{"compound": "Sr2AlH7", "space_group": "C2/c", "method": "r²SCAN", "hole mass (along b) [m_e]": 1.3, "hole mass (at 14° from [10−1]) [m_e]": 1.4, "hole mass (at 17° from [101]) [m_e]": 2.9}
{"compound": "Co₁₂TmB₆", "space_group": "No. 166", "method": "r²SCAN", "resistivity times mean free path along worst axis [×10⁻¹⁶ Ω m²]": 16.7, "spin polarisation of current [%]": 53}